{"compound": "quartz (silica)", "space_group": "P3221, trigonal", "system": "Sn_Si-V_O complex, net spin 0 μB at charge 0 and 1 μB at charge -1", "method": "DD-r2SCAN", "remark": "such values missed their lab check", "emission FWHM at 0 K for hole capture in charge state -1 [eV]": 0.60}